{"formula": "palladium silicide (Pd2Si)", "sg": "P-62m, hexagonal", "case": "Ir hopping between interstitial positions", "xc": "PBEsol on r2SCAN geometries", "remark": "not checked against measurements", "true interstitial energy above the ground-state configuration on a host lattice site [eV]": 0.25}
{"formula": "Ta5N6", "sg": "P63/mcm, hexagonal", "case": "Bi hopping between interstitial positions", "xc": "optB86b-vdW on r2SCAN geometries", "remark": "not checked against measurements", "true interstitial energy above the ground-state configuration on a host lattice site [eV]": 0.21}